{"formula": "(100)-oriented silicon with 10.2 × 10¹⁴ chlorine atoms/cm² added to its bare p(2×2) asymmetric-dimer surface", "case": "one impact of a neutral 15 eV Ar atom, incident at 0° to the surface normal, trajectory 1.55 Å and 1.81 Å from two Cl atoms at depths of 0.7 Å and 1.9 Å below the top respectively, 0 K slab", "xc": "r2SCAN molecular dynamics", "remark": "not checked against measurements; the total energy wasn't well conserved; one trajectory, not a mean", "Ar kinetic energy after reflection [eV]": 0.81, "ratio of outgoing to incoming kinetic energy for scattered argon [%]": 5.4}